Computed values

[r2SCAN+rVV10] bare α-quartz SiO₂(0001) surface, dangling bonds closed by siloxane bridges, band of the antisymmetric deformation of CH3 bonded to N (4 modes per cell) at the reacting site after the step SiMe3(NMe2) → SiMe3* + NMe2*, 1.4 nm² cell (remark: such values missed their lab check in r2SCAN+rVV10; the product may have lower forms): intensity-weighted average harmonic wavenumber = 1496 cm⁻¹, harmonic band position after H → D exchange = 1076 cm⁻¹
[HSE06] AlN, W at the Al position (W(Al)), charge -1, spin 2, about Cs symmetry, nucleus: Al with 4 N at 1.85 to 1.91 Å, 3.07 Å from the atom with the most spin (remark: sensitive to the k-mesh; the sign means little, as η is near 1): ²⁷Al quadrupolar coupling constant = -2.08 MHz, EFG asymmetry (Vxx − Vyy)/Vzz = 0.93
[HSE06] beta-Ga₂O₃ (space group C2/m), Ca-vacancy pair (Ca(Ga)–V(O)), charge +2, spin 1/2, on the Ga site with 4 O at a mean 1.84 Å and the O site with 3 Ga at a mean 1.91 Å, about C1 symmetry, nucleus: Ga with 4 O at 1.83 to 1.86 Å, 3.36 Å from the atom with the most spin (remark: the isotropic part lacks core polarization): principal value of A(⁶⁹Ga) closest to zero = -13.3 MHz, ⁶⁹Ga A-tensor eigenvalue of intermediate magnitude = -14.7 MHz, gallium-69 hyperfine parameter along the principal axis of strongest coupling = -15.0 MHz
[LAK on r2SCAN geometries] amorphous In-Ga-Zn oxide (In:Ga:Zn = 1:3:6), O atom (bonded to 2 Ga and 2 Zn; 2.62 Å from the defect) at an O vacancy holding one H (charge +1; as H on metal; the missing O was bonded to 1 Ga and 3 Zn; nearest metals Ga at 1.8 Å, Zn at 2.0 Å, Zn at 2.3 Å, Zn at 2.8 Å and Ga at 3.4 Å) (remark: such values missed their lab check; a learned potential made the glass): ¹⁷O C_Q = -2.21 MHz
[RPBE] Ta adatom on Ir(110) (remark: the same calculation in r2SCAN+rVV10 missed its lab check on metal adatoms): adsorption energy relative to the free atom (negative = bound) = -8.325 eV
[r2SCAN+rVV10//rev-vdW-DF2] reaction MoCp(CO)2(NO)* → MoCp(CO)2* + NO* on Mo(110) precovered with 6.8 O per nm², 1.75 nm² cell (remark: the same calculation in rev-vdW-DF2 missed its lab check on clean surfaces' barriers; only an estimate, as no saddle converged): ETS relative to the gas-phase reactant = -5.14 eV, ΔETS relative to the clean surface (gas-phase reference for both) = 1.12 eV
[RPBE//rev-vdW-DF2] elementary step Al(CH₂CHCH₂)Cl₂* + * → AlCl₂* + CH₂CHCH₂* on Al-terminated Ni₂Al₃(101̄1): reaction barrier measured from the adsorbed reactant = 0.41 eV, ETS relative to the gas-phase reactant = -1.19 eV
[r2SCAN + defect scattering theory] Si₂V (space group P6₂22), H-vacancy pair (Hᵢ–v(V)) (remark: not checked against measurements; only the initial slope, as a whole at.% may add far less): isotropic average of the dilute-limit defect resistivity per at.% = 68.0 μΩ cm per at.%, specific residual resistivity along the a axis (dilute limit) = 86.5 μΩ cm per at.%, residual resistivity increase per at.% of defects along [001], dilute limit = 31.1 μΩ cm per at.%